At the PBEsol level, a neutral C vacancy (next to 1 Nb and 5 Ta) in Ta2NbC3 in I4/mmm (30-atom cell) shows a density of states within about 0.4 eV of the Fermi level of 0.366 states/eV per atom.

At the PBE+D3(BJ) level, AlIn₂GaN₂As₂ in P2 (remark: doubtful) shows a density of states within about 0.4 eV of the Fermi level of 0.151 states/eV per atom.

According to optB86b-vdW, HfSnSe₄ in C2/m (remark: doubtful) has a density of states within about 0.4 eV of the Fermi level of 0.241 states/eV per atom.

According to r2SCAN, Sb substituting for Si in LaRu2Si2 in I4/mmm (1 in 10) has a density of states within about 0.4 eV of the Fermi level of 0.438 states/eV per atom.

At the revTPSS level, Mn₂AgAl in P4/mmm (remark: not the ground state) shows a density of states within about 0.4 eV of the Fermi level of 0.730 states/eV per atom, a spin polarisation near the Fermi level of -43.04 % and a largest spin moment on one atom of 2.896 μB.

According to MS2, a Ga_Al center in NaAlSi in P4/nmm ((001)-oriented, in-plane biaxial strain of +0.75%, 1 of 8 sites doped) has a density of states within about 0.4 eV of the Fermi level of 0.127 states/eV per atom.

At the rSCAN level, TaW₃S₈ in P-6m2 shows a density of states within about 0.4 eV of the Fermi level of 0.167 states/eV per atom.

At the r2SCAN level, a neutral Ga-on-Si antisite in Li2Ga2SiGe in P-4m2 (24-atom cell) shows a density of states within about 0.4 eV of the Fermi level of 0.102 states/eV per atom.

At the PBEsol level, N substituting for C (4-fold site) in InAl3C3 in P-6m2 (8.33% N) shows a density of states within about 0.4 eV of the Fermi level of 0.226 states/eV per atom.

According to PBE+D3(BJ), Hf₂SSeTe₂ in P3m1 has a density of states within about 0.4 eV of the Fermi level of 0.223 states/eV per atom.

According to PBEsol, a Zn_Al center (next to 6 Al and 8 Ru) in Ru₂Al₃ in I4/mmm (site fraction 1/15) has a density of states within about 0.4 eV of the Fermi level of 0.343 states/eV per atom.

According to r2SCAN, Ti5MoIr6 in Pm has a density of states within about 0.4 eV of the Fermi level of 0.593 states/eV per atom.

At the r2SCAN level, a neutral Cu_Al center in PtCuAl₄ in I422 (periodic cell with 24 atoms) shows a density of states within about 0.4 eV of the Fermi level of 0.343 states/eV per atom.

At the PBEsol level, Na6TlBi in R-3m shows a density of states within about 0.4 eV of the Fermi level of 0.383 states/eV per atom.

At the PBEsol level, a Ge_N center (site 2 of 5) in Ga₆N₅P in P3m1 (site fraction 1/15) shows a density of states within about 0.4 eV of the Fermi level of 0.100 states/eV per atom.

According to PBE, Nb2CN in P3m1 has a density of states within about 0.4 eV of the Fermi level of 0.613 states/eV per atom.

According to r2SCAN+SOC, a Ta_Ti center in Ti₄NbRu₅ in P4/m (site fraction 1/12) has a density of states within about 0.4 eV of the Fermi level of 0.434 states/eV per atom.

At the optB88-vdW level, a Ge_Al center in MgAl in R-3m (site fraction 1/16) shows a density of states within about 0.4 eV of the Fermi level of 0.426 states/eV per atom.

According to rev-vdW-DF2, HfZr₂N₃ in I4/mmm has a density of states within about 0.4 eV of the Fermi level of 0.319 states/eV per atom.

At the PBEsol level, a Rb_Ca center (site 1 of 2) in Ca₂ZnGe₃H₂ in Pm (site fraction 1/8) shows a density of states within about 0.4 eV of the Fermi level of 0.114 states/eV per atom.

At the PBE level, a neutral Hᵢ center in Cu3Au-type VPt₃ (periodic cell with 32 atoms) shows a density of states within about 0.4 eV of the Fermi level of 1.022 states/eV per atom, a spin polarisation near the Fermi level of 67.72 % and a net spin moment of the cell of 10.66 μB.

At the LDA level, a neutral Sn_Mg center (site 1 of 7) in Mg₁₄SnSb in Amm2 (periodic cell with 32 atoms) (remark: doubtful) shows a density of states within about 0.4 eV of the Fermi level of 0.404 states/eV per atom.

According to r2SCAN, a neutral V_Ta center (site 2 of 2) in Ta₂WMoP₄ in Amm2 (periodic cell with 24 atoms) has a density of states within about 0.4 eV of the Fermi level of 0.346 states/eV per atom.

According to LDA, a Si_C center (site 2 of 2) in TiMoCN in P3m1 (site fraction 1/8) has a density of states within about 0.4 eV of the Fermi level of 0.503 states/eV per atom.